Simulation summary

Task: estimate the r²SCAN result for Ca4BiTe2Br (space group Cccm).
Answer: electron band mass 0.35 m_0